Hf2CoB2 (#65) by DFT (r2SCAN) => calculated band gap with spin-orbit coupling 0.00 eV
Ag7Al (#123) by DFT (r2SCAN) => electrons per atom (filled shells, Ag 4d) 9.8, band centre from the Fermi level (filled shells, Ag 4d) -5.00 eV, electrons per atom (filled shells, Al 3p) 2.6, band centre from the Fermi level (filled shells, Al 3p) -3.53 eV